Task: estimate the r2SCAN+rVV10 result for C4H4O6Pb (space group P2_12_12_1).
Answer: nearest neighbours (H–O) 1.00 Å, nearest neighbours (H–C) 1.10 Å, nearest neighbours (C–O) 1.25 Å and nearest neighbours (Pb–O) 2.51 Å